Formula, Space group, Functional, Powder-averaged static d [pm/V], Largest static d for like polarisations [pm/V]
Cs2AlTi2BO8, Pna21, "r2SCAN, static, by perturbation theory", 2.84, 5.68